DFT results

According to r²SCAN+rVV10, the (102) Ca8GeSb surface (space group P4mm) has a surface energy of 0.59 J/m2.